First-principles data

According to HSE06 hybrid DFT, tetragonal K₄VS₄ [P4₂/nmc] has a theoretical direct gap Eg^dir of 2.03 eV.
According to r2SCAN+rVV10, orthorhombic TiBrCl₃ [Pmn2₁] has a hole effective mass along a of 1.6 mₑ, a mh* along b of 2.1 mₑ and a hole effective mass along the c axis of 5.1 mₑ.